Computed values

rev-vdW-DF2 on r2SCAN+rVV10 geometries predicts that single Ta atom on freestanding pristine monolayer SnS₂ in the 1T phase (remark: the same calculation in r2SCAN+rVV10 missed its lab check; may not be converged) has a transition-state energy for penetration relative to the free atom of -5.87 eV.

LAK on r2SCAN geometries predicts that an O atom (bonded to 3 In and 1 Ga; 3.79 Å from the defect) at interstitial H (charge +1; as a hydroxyl; nearest metals In at 2.7 Å, In at 2.7 Å, In at 2.8 Å, In at 3.0 Å and In at 3.1 Å) in amorphous In-Ga-Zn-O (In:Ga:Zn = 4:1:1) (remark: such values missed their lab check; a learned potential made the glass; the structure isn't a minimum in HSE06; includes a lasting rearrangement of the glass) has a ¹⁷O quadrupolar coupling constant C_Q of -2.18 MHz.